Janus PtSSe by LDA (remark: doubtful: it includes the strain energy of another functional's geometry) -> formation enthalpy -0.47 eV atom⁻¹